Computed values

compound, space group, functional, remark, highest Γ-point phonon frequency [cm^-1]
Ti3NiGe2Si2, "Pmm2, orthorhombic", MACE-MPA-0 (machine-learned potential), without LO-TO splitting, 317